Simulation summary

amorphous gallium zinc oxide with an atomic Ga:Zn ratio of 1:2, O atom (bonded to 1 Ga and 2 Zn; to 1 Ga and 3 Zn without the defect; 2.60 Å from the defect) at an O vacancy holding one H (charge -1; as H on metal; the missing O was bonded to 4 Zn; nearest metals Zn at 1.7 Å, Zn at 2.0 Å, Zn at 2.3 Å, Zn at 2.7 Å and Zn at 3.3 Å) / HSE06 on r2SCAN geometries (remark: such values missed their lab check; a learned potential made the glass; it may ionize in a larger cell; metals trap two of the electrons, and in HSE06 such forms are almost never as stable as charge +1; includes a lasting rearrangement of the glass) / electric quadrupole coupling constant C_Q of the O-17 nucleus: 4.82 MHz
diamond cubic Si [Fd-3m], Se on Si's site next to Te on Si's site, charge +1, spin 1/2, about C3v symmetry, nucleus: Si with 4 Si at 2.34 to 2.36 Å, 5.79 Å from the atom with the most spin, mean of 3 alike / r2SCAN on HSE06 geometries (remark: probably depends on the cell's size; sensitive to the k-mesh) / atomic spin population (Voronoi partitioning): 0.005 electrons
amorphous indium zinc oxide with an atomic In:Zn ratio of 1:2, O atom (bonded to 2 In and 2 Zn; 2.93 Å from the defect) at an O vacancy (charge 0; the missing O was bonded to 1 In and 3 Zn; nearest metals Zn at 1.7 Å, In at 2.4 Å, Zn at 2.4 Å, Zn at 2.7 Å and Zn at 3.0 Å) / HSE06 on r2SCAN geometries (remark: such values missed their lab check; a learned potential made the glass) / electric quadrupole coupling constant C_Q of the O-17 nucleus: -1.79 MHz
InN(0001) surface with spectator H adatoms away from the reaction site, reaction OH* + H* → H2O(g) (recombinative desorption) at two neighbouring top atoms (In-OH and In-H), H adatoms at 0.75 per surface atom, 1.30 nm² cell / r2SCAN+rVV10 (remark: this method missed its lab check on barriers; the surface rearranged as it relaxed) / reaction barrier: 1.26 eV / overall energy barrier including desorption (largest rise from any state to a later one): 1.45 eV
aqueous-phase [Zr(C9H6NO)(OH)(H2O)4]2+, distorted pentagonal bipyramidal, singlet, ligand bound by 1 phenolic O and 1 ring N; ligand, in any protonation state: 8-hydroxyquinolinate / ωB97M-V/SMD//B3LYP-D4 with no outer waters / Wiberg bond order from Zr to the ligand's phenolic O: 0.68 / Zr–ligand Wiberg bond order (ring N donor): 0.41 / Zr–hydroxido Wiberg BO: 1.10 / Zr–Ow Wiberg bond index (min): 0.32 / WBI_max(Zr–OH₂): 0.37
SiO2 on Si3N4, N atom (bonded to 2 Si at 1.68 to 1.72 Å and 1 Al at 1.86 Å; bonded to the added Al; 2.9 Å into the amorphous Si3N4 from the interface) at a Si dangling bond (backed by three N) with Al in place of the Si (charge -1; spin moment 1 μB; 2.1 Å into the amorphous Si3N4 from the interface) in a stack / HSE06 hybrid DFT (remark: one small model of the interface) / IAO partial charge on N in the ground state: -1.15 e
N_O near the a-Al2O3/a-InGa3Zn2O8 interface, 6.3 Å deep in a-InGa3Zn2O8, measured from interface 1 / HSE06 hybrid DFT (remark: one site in one model; a metastable level; the glass itself may hold the carrier; includes a wider rearrangement of the stack; its depth differs with its charge; this method missed its lab check) / defect level (+2/+1) above EV of a-InGa3Zn2O8: 2.15 eV
adsorbate-free Ir(111) surface, ordered monolayer of the amine C18H39N (R-NH2 → RNH2*, R = octadecyl), 5.24 molecules per square nanometre, with 1 in the computational cell / optB88-vdW on rev-vdW-DF2 geometries (remark: not checked against measurements; noisy by about 0.05 eV) / work function of the bare surface: 5.77 eV
fluorinated monoclinic HfO2(001), with 7.6 bridging F per nm², C atom (in C5HF6O2; bonded to H and 2 C) of reacted hexafluoroacetylacetone (enol) (split into C5HF6O2 (on Hf) and H (on O)), coverage 0.95 per nm² / PBEsol ΔSCF on r2SCAN+rVV10 geometries (remark: its lab check passed, but had no case like this; one of several forms of this termination; the surface is metastable, as it has a lower form; other products may be lower) / BE(C 1s) relative to E_vac of the surface prior to adsorption (single-line experimental calibration): 290.67 eV
β-Si3N4(0001) with 6.0 NH2 and 6.0 NH per nm², C atom (in a molecule with no bond to the surface; bonded to 2 H and 2 C) of intact adsorbed Si(nPr)(OMe)3, coverage 0.67 per nm² / r2SCAN on r2SCAN+rVV10 geometries / Bader atomic charge q(C) in the electronic ground state: 0.06 e / QTAIM charge of C in the presence of the core hole, including the hole's charge: -1.07 e / gain in QTAIM electron population of the adsorbate due to the core hole (exaggerates the charge transfer): 0.05
α-cristobalite SiO2(101) surface with 4.9 single silanols/nm², etch step (*O)SiCl3 + HCl(g) → *OH + SiCl4(g) (HCl breaking the last Si-O back bond; once the site has reacted with 2 HCl), 1.63 nm² slab model / transition-state theory on rev-vdW-DF2//r2SCAN+rVV10 (remark: r2SCAN+rVV10 missed its lab check on barriers) / log base 10 of the number of barrier crossings per second per open site from the gas at 25 °C and 1 Torr: -20.8 / log base 10 of the number of barrier crossings per second per open site from the gas at 250 °C and 1 Torr: -11.0 / log base 10 of the number of barrier crossings per second per open site from the gas at 600 °C and 1 Torr: -5.7 / log10 of the rate constant in s⁻¹ for passage from the adsorbed state through the TS at 25 °C: -18.5 / log10 of the rate constant in s⁻¹ for passage from the adsorbed state through the TS at 250 °C: -5.5 / log10 of the rate constant in s⁻¹ for passage from the adsorbed state through the TS at 600 °C: 1.3
hydroxylated α-Al2O3(0001) surface with 15.3 bridging OH groups per nm², C atom (in a molecule with no bond to the surface; bonded to 3 H and C; one of 6 alike) of intact adsorbed 2,2,6,6-tetramethyl-3,5-heptanedione (enol), surface coverage 0.73 nm⁻² / r2SCAN ΔSCF on r2SCAN+rVV10 geometries (remark: its lab check passed, but had no case like this) / BE(C 1s) relative to E_vac of the surface prior to adsorption (single-line experimental calibration): 289.71 eV